First-principles data

[PBEsol] isolated Mo adatom on Al(111) under 1.5% biaxial tensile strain (remark: not checked against measurements; functionals disagree on its spin): lowest hopping diffusion barrier = 0.486 eV, E_exch, barrier for swapping with a top-layer atom = 0.126 eV